DFT results

Crystal; Symmetry; Functional; Result
Ba₃SeO₆; R-3; r²SCAN; cell volume per atom 15.8 Å3/atom
LiAcO(TeO₃); P2₁/m; r²SCAN; "E_hull 64 meV atom⁻¹; atomization energy per atom 4.98 eV atom⁻¹; mass per unit volume 6.52 g/cm^3; ΔE_f with SOC -2.298 eV atom⁻¹"
NiMnNp2S5; Cmc21; r²SCAN; "ω_p 0.51 eV; square root of the mean-square Fermi velocity 0.79 ×10⁵ m/s; product of resistivity and mean free path 166 ×10⁻¹⁶ Ω m²; minimum plasma energy ħω_p 0.43 eV; maximum plasma energy ħω_p 0.62 eV; product of resistivity and electron mean free path along the most favourable axis 113 ×10⁻¹⁶ Ω m²"
Ti₂NbMo₃; Imma; r²SCAN; ΔH_f -0.05 eV atom⁻¹
La7Bi2SbN2; I4/mmm; r²SCAN+rVV10; "ω_p 3.20 eV; square root of the mean-square Fermi velocity 3.60 ×10⁵ m/s; product of resistivity and mean free path 19.5 ×10⁻¹⁶ Ω m²; minimum plasma energy ħω_p 1.34 eV; maximum plasma energy ħω_p 3.80 eV; product of resistivity and electron mean free path along the most favourable axis 13.9 ×10⁻¹⁶ Ω m²"
InMoSbO6; P42nm; r²SCAN shifted to the HSE06 gap; "long-wavelength limit of the optical refractive index n_∞ 2.20; electronic part of the relative permittivity (ε_el) 4.83; real part of the complex refractive index at 589 nm 2.72; optical anisotropy Δn in the long-wavelength limit 0.162; optical birefringence at 589 nm 0.624; direct absorption onset at α = 1 μm⁻¹ 2.03 eV"
Tl₃OsF₈; P6₃mc; r²SCAN shifted to the HSE06 gap; "theoretical optical absorption onset relative to E_g 0.03 eV; direct absorption onset at α = 10 μm⁻¹ 1.81 eV; 589 nm absorption coefficient due to k-conserving transitions 11 per μm; ideal PCE at 0.5 μm absorber thickness (direct transitions only) 27.3 %"
AgBiGe₂Se₆; C2/c; r²SCAN+rVV10; "occupation n_4d per Ag atom 9.8; DOS-weighted average of E − E_VBM over occupied Ag 4d states -3.49 eV; occupation n_6s per Bi atom 2.0; DOS-weighted average of E − E_VBM over occupied Bi 6s states -10.62 eV; occupation n_6p per Bi atom 2.3; occupation n_4s per Ge atom 1.3"